Simulation summary

transfer of one hydrogen atom from (CH3)2NNH2* to the surface, leaving CH3N(CH2)NH2*, on Rh(111) initially covered with 1.9 Cp rings/nm², supercell area of 1.57 nm²
functional: harmonic transition-state theory on r2SCAN+rVV10//rev-vdW-DF2
remark: the same calculation in rev-vdW-DF2 missed its lab check on clean surfaces' barriers; any barrier to entering the layer is left out; the slab's lower magnetic state isn't used; may be too fast, as any rise to the separated fragments isn't counted
log10 of the probability of reaction per impinging gas molecule at 300 °C, provided the layer does not block it: 0.0

amorphous phase of In-Ga-Zn-O with 3:2:1 cation stoichiometry, O atom (bonded to 1 Ga and 3 Zn; 3.93 Å from the defect) at interstitial H (charge -1; as H on metal; nearest metals Zn at 1.7 Å, Zn at 1.8 Å, Ga at 3.1 Å, Zn at 3.1 Å and Ga at 3.2 Å)
functional: LAK on r2SCAN geometries
remark: such values missed their lab check; a learned potential made the glass; usually not the lowest form at this charge
¹⁷O quadrupole coupling constant (C_Q): -2.09 MHz